Computed values

DFT (PBEsol) predicts that the (100) orthorhombic ordered Ge0.5Si0.5O2 surface (Pmn21) (slab thickness = 5.6 Å) has an E_vac − E_CBM of 5.15 eV.
DFT (PBEsol) predicts that the (110) orthorhombic BPC2 surface (P2221) (slab thickness = 14.3 Å) has a calculated E_gap of 0.40 eV.
MACE-MPA-0 (machine-learned potential) gives monoclinic BaZrAl4Si4 (P2/m) a mean atomic volume of 20.9 Å³ per atom.
DFT (PBE) gives monoclinic ordered PtGe0.5Si0.5 (P21/m) (remark: doubtful: it includes the strain energy of another functional's geometry) a formation enthalpy of -0.55 eV per atom.